Calculations on Os1 Sc2 Si1 in #216 with r²SCAN+rVV10 yield a net moment of 0.00 μB/atom. Calculations on Cd1 Te2 Zn1 in #122 with r²SCAN yield a net moment of 0.00 μB/atom. With r²SCAN, we obtain for Dy3ThV4O12 in P21/m (remark: 4f moments left out; the magnetic order is undecided) a net moment of 0.21 μB/atom. With r²SCAN, we obtain for Ni6 Si2 Tm3 in #229 (remark: 4f moments left out) a net moment of 0.00 μB/atom. Calculations on PdInSb in Cmce with r²SCAN yield a net moment of 0.00 μB/atom. Calculations on Li3 Se4 V1 in #121 with r²SCAN+rVV10 yield a net moment of 0.00 μB/atom. Calculations on N4 Sc5 Zr5 in #164 with r²SCAN yield a net moment of 0.00 μB/atom. Calculations on Ir1 Ni2 Pt2 in #194 with r²SCAN (remark: the magnetic order is undecided) yield a net moment of 0.00 μB/atom.